Calculated properties

## a-HfO₂ with an OH site density of 6.7 sites/nm², reaction O-H* + Mo(NMe2)4 → O-Mo(NMe2)3* + HNMe2 (Mo(NMe2)4 = tetrakis(dimethylamido)molybdenum), 1.19 nm² periodic slab, gas held at 10 Pa
transition-state theory on r2SCAN+rVV10 results
remark: this method missed its lab check on sticking probabilities; a spin crossing wasn't calculated; a structure isn't fully relaxed; its electronic state is in doubt; one patch of a glass that a learned potential made; the path was followed in a higher electronic state
Arrhenius activation energy of the reaction from the adsorbed state (250 °C): 0.10 eV
log10 of the prefactor of the reaction from the adsorbed state in s⁻¹ (250 °C): 13.2
log10 of the rate constant of the reaction from the adsorbed state in s⁻¹ (250 °C): 12.3